With HSE06-D3(BJ)//r2SCAN+rVV10 with a ωB97M-V cluster correction, we obtain for the reaction Ga-O-H* + SiH3(NiPr2) → Ga-O-SiH3* + HNiPr2 (next cycle's ligand exchange; following O-H* + GaMe3 → O-GaMe2* + CH4 and then O-GaMe2* + H2O → O-GaMe(OH)* + CH4 and then O-GaMe(OH)* + H2O → O-Ga(OH)2* + CH4; the grafted Ga is bonded to one O and one OH of the surface) on α-cristobalite SiO$_2$(101) with a single-silanol density of 4.9 nm⁻² (simulation cell of area 1.63 nm²) (remark: r2SCAN+rVV10 missed its lab check on barriers; a barrierless path may exist; the reference surface relaxed to a lower form; the starting fragment isn't quite the equation's) a ΔE‡ from an intermediate of 0.86 eV, a TS energy relative to isolated reactants of -0.17 eV, a reverse activation energy relative to the adsorbed products of 0.90 eV and an overall ΔE‡ including the desorption step (greatest rise from any state to any that follows it) of 0.86 eV.